DFT results

At the DD-PBE0 on HSE06 geometries level, Li on Ga's site next to Sn on Ga's site in wurtzite GaN in P63mc (charge 0, spin 1/2, about C1 symmetry, nucleus: Ga with 4 N at 1.93 to 1.95 Å, 1.94 Å from the atom with the most spin) shows a quadrupole coupling eQVzz/h of ⁶⁹Ga of 11.7 MHz and a net spin on the atom (in its Voronoi cell) of -0.005 electrons.